Calculated properties

With HISS, we obtain for Hg1 Na1 P1 S4 (I4̄, No. 82) a theoretical bandgap of 3.87 eV.
Calculations on the (110) surface of Y2CoZn (P4/mmm) (4.8 Å film) with HSEsol yield a theoretical bandgap of 0.00 eV.
Calculations on an Ag atom occupying a W lattice site in α-WP₂ (1 of 12 replaced) with r2SCAN yield an energy of substitution of 3.46 eV.
With vdW-DF2, we obtain for the yttrium scandium telluride Y₂ScTe₂ (P4/mbm, No. 127) a density of states N(E) averaged over approximately EF ± 0.4 eV of 1.110 states/eV per atom.
With r2SCAN, we obtain for a (010) film of PdNi2P (about 8 Å thick (on the ordered crystal's own axes), with Rh for the outermost Pd) a density of states N(E) averaged over approximately EF ± 0.2 eV of 0.697 states/eV per atom.
Calculations on the (001) surface plane of lutetium bismuth oxide LuBiO₄ (P2/c, No. 13) (slab thickness = 10.8 Å) with HISS yield a valence band maximum below the vacuum level of 9.06 eV.
Calculations on a C atom occupying a N lattice site in titanium rhodium nitride Ti₂RhN (R3̄m, No. 166) (1 of 7 replaced) with r2SCAN yield a density of states N(E) averaged over approximately EF ± 0.4 eV of 0.653 states/eV per atom.
With HSE06, we obtain for the scandium nitride Sc₅N₄ (R3̄m, No. 166) a density of states N(E) averaged over approximately EF ± 0.4 eV of 0.308 states/eV per atom.
With LDA, we obtain for a neutral interstitial H atom in zinc gallium oxide ZnGa₅O₈ (I4̄m2, No. 119) (28-atom host supercell, chemical potentials taken from the elemental phases) (remark: doubtful: it includes the strain energy of another functional's geometry) a defect formation enthalpy ΔHf of 0.36 eV.
Calculations on the (112̄0) surface plane of Ca-In compound CaIn₂ (P6₃/mmc, No. 194) (slab thickness = 4.9 Å) with r2SCAN yield a mean NN distance of 3.032 Å, a separation of the film's two opposite outermost atomic planes of 2.530 Å and a shortest nearest-neighbor distance of 2.915 Å.
Calculations on a La atom occupying a Ca lattice site in Ca-Nb-Pd compound CaNbPd₆ (P4/mmm, No. 123) (1 of 4 replaced) with MACE-MPA-0 (machine-learned potential) yield an energy of substitution of -0.77 eV.
With HSE06, we obtain for the Rh-Cu-Ag compound RhCu₆Ag₂ (Imm2, No. 44) a theoretical bandgap of 0.00 eV.
Calculations on the neutral Sc vacancy (3-fold site) in N2 Sc4 Se3 (C2/m, No. 12) (27-atom host supercell) with r2SCAN+rVV10 yield a total spin moment ms of the cell of 3 Bohr magnetons and a highest spin magnetic moment among all atomic sites of 0.628 Bohr magnetons.
Calculations on the (101) surface plane of Cu1 O4 S1 (P4̄2c, No. 112) (slab thickness = 11.8 Å) with r2SCAN yield a total magnetic moment per atom of 0.15 μB/atom.
With r2SCAN, we obtain for the indium tin antimonide InSnSb (P3m1, No. 156) a density of states N(E) averaged over approximately EF ± 0.2 eV of 0.369 states/eV per atom and a Fermi-surface average of vF of 8.775 10⁵ m/s.
Calculations on the neutral Te vacancy in Hf3 S2 Se1 Te3 (P31m, No. 157) (27-atom host supercell, chemical potentials taken from the elemental phases) with LDA (remark: doubtful: it includes the strain energy of another functional's geometry) yield a defect formation enthalpy ΔHf of 2.56 eV.